Computed values

## As$_{5}$B$_{4}$Sb (space group R3m, No. 160)
SevenNet-l3i5 (machine-learned potential) results
elastic constant C$_{44}$: 16.82 GPa
Poisson's ratio ν$_{H}$ in the Hill approximation: 0.358
longitudinal wave speed c$_{L}$ in a polycrystal: 4.811 km s⁻¹
aggregate shear-wave velocity V$_{S}$: 2.262 km s⁻¹
Debye temperature from elastic constants: 299.9 K

## ordered ZnSn$_{0.5}$Ge$_{0.5}$O$_{3}$ (space group R3, No. 146), biaxial ε$_{∥}$ = +1.6%, (10$\bar{1}$0) plane
SevenNet-0 (machine-learned potential) results
energy difference ΔE with respect to the unstrained lattice: 4.855 meV/atom
mean in-plane normal stress in the tension-positive convention: 4.410 GPa

## ordered Mg$_{0.5}$Cd$_{0.5}$PbO$_{2}$ (space group Pm, No. 6)
PBE results
remark: without LO-TO splitting
ω$_{max}$(Γ): 559 cm-1

## InFeO3 (space group P63/mmc), +3.6% shear strain between [0001] and [11-20]
LDA results
mean distance to the closest neighbouring atom: 1.936 Å
smallest first-neighbour distance of oxygen: 1.880 Å
largest O–ligand distance in the first coordination shell: 1.891 Å